formula  symmetry  system  method  me* [m_0]
AlNbAs2Br2  Pm  -  MS2  0.52
zirconium nitride chloride (ZrNCl)  R-3m, no. 166  ultrathin sheet, 2L  r2SCAN+rVV10  0.54
ordered CdGe0.5Si0.5O3  R3, no. 146  -  rSCAN  0.25
InGaAlP3  Imm2, no. 44  -  optB88-vdW  0.13
magnesium chloride (MgCl2)  Pmma, no. 51  ultrathin sheet, 1 monolayer  rev-vdW-DF2  0.40
SnZnSe2  R3m, no. 160  ultrathin sheet, 2L  rev-vdW-DF2  0.43
aluminum chloride (AlCl3)  C2/m, no. 12  -  PBE+D3(BJ)  1.05
GeZrO4  P4/nbm, no. 125  -  DFT (PBE)  1.05